First-principles data

Calculations on a substitutional Nb impurity at the In site in indium gallium zinc oxide (R3m) (ordered approximant, net defect charge +2 e, 1×10²⁶ defects/m³, e-ph scattering omitted) with r2SCAN + T-matrix and Boltzmann transport (remark: this method missed its lab check on dopants that give free carriers; the defect's scattering is probably a little low; the change in the bonds probably reaches beyond the atoms calculated; the real, disordered material conducts heat much less well) yield a mean phonon-defect scattering rate from the force-constant change alone (1 THz) of 0.37 ns⁻¹, a mean phonon-defect scattering rate from the force-constant change alone (1.5 THz) of 2.9 ns⁻¹ and a mean phonon-defect scattering rate from the force-constant change alone (2 THz) of 52 ns⁻¹.